Simulation summary

Compound  Space group  Theory  Remark  Energy of formation [eV per atom]  observed
Fe1 Hf2 Zn1  P4/mmm  DFT (PBEsol)  -  -0.28  -
AgCo3Al4  P4/mmm  r2SCAN meta-GGA  -  -0.42  -
Bi1 Sn3  I-42d  rMS-RPBEl  -  0.02  -
Ca1 In1 Ni1 O4  P2_12_12_1  PBE+U  -  -1.84  -
Al4 Co3 Pt1  P4/mmm  r2SCAN meta-GGA  -  -0.66  -
C18H12N2S2  P-1  HSE06+D3(BJ)  -  0.02  -
Ag1 Ba1 Zn2  R-3m  DFT (PBEsol)  -  -0.18  -
Ag5 Au1 La4  Amm2  r2SCAN meta-GGA  -  -0.37  -
Sc3Ga  P63/mmc  DFT (PBEsol)  -  -0.35  -
Co1 Ru1 Si4  R-3m  r2SCAN meta-GGA  -  -0.34  -
Cd1 Na6 S4  P6_3mc  DFT (PBEsol)  -  -1.00  -
La3 Ru1 Si1  Pm-3m  DFT (PBEsol)  -  -0.14  -
Cu2 Se4 Sn1 Tl2  C2/m  SevenNet-0 (machine-learned potential)  -  -0.33  -
Ir2Mo2Si3Ge  P4mm  HSE06 hybrid DFT  -  -0.21  -
B1 Br1 Cl1 I1  P2_1/m  r2SCAN meta-GGA  doubtful: it includes the strain energy of another functional's geometry  -0.70  -
Al2SiO5  Pnnm  DFT (PBEsol)  -  -3.05  formation enthalpy -2590.3 kJ/mol (andalusite, 298 K)
Hf1 Ir5 Sn4  P4/mmm  vdW-DF-C09  doubtful: it includes the strain energy of another functional's geometry  -0.13  -
C3H20N4Se10  Fmm2  r2SCAN+rVV10  -  -0.06  -
As4 Re1 Rh3  Pm  MACE-MPA-0 (machine-learned potential)  -  -0.31  -
MgCdZnSe3  P63mc  r2SCAN meta-GGA  -  -1.00  -
Sc5YN6  P4/mmm  WC  doubtful: it includes the strain energy of another functional's geometry  -2.03  -
B3 V2 Zr2  C2/m  r2SCAN meta-GGA  -  -0.38  -
Ga1 Pt9 Sc2  P4/mmm  r2SCAN meta-GGA  -  -0.91  -
Hf3 Pd1  Pm-3n  RPA@r2SCAN  -  -0.24  -